First-principles data

Task: estimate the DFT (r2SCAN) result for Co₂Pt₈Ge (P4/mmm).
Answer: E_form -0.2 eV atom⁻¹

Q: What does DFT (r2SCAN) give for Pd5Bi4 (Pmm2)?
A: The bulk elastic modulus is 104 GPa.

Q: What does r2SCAN+rVV10 give for Rb2TaNbSe6 (Cm)?
A: The net spin moment is 0.0 μ_B/atom.

Task: estimate the r2SCAN+rVV10 result for BaLaSbO (P4/nmm).
Answer: volume per atom 29 A^3/atom